Calculated properties

compound	space group	functional	bulk modulus K [GPa]
DyCoGa5	P4/mmm	r²SCAN	99